Computed values

- Cl8 Cs1 H2 W1 (P-1, triclinic): r2SCAN+U+rVV10 shifted to the HSE06 gap calculated E_onset − E_g 0.94 eV, direct absorption onset at α = 10 μm⁻¹ 2.67 eV, direct absorption coefficient at 589 nm 0.31 per μm, ideal solar cell efficiency for a 0.5 μm thick absorber with direct absorption only 10.9 %